## amorphous 72SiO2·28CaO
r²SCAN+rVV10 results
remark: a learned potential made the glass
ion-clamped dielectric constant: 2.47
static permittivity εs: 6.41